## CoMo2Rh [P4/mmm]
DFT-HSE06 results
calculated bandgap energy: 0.00 eV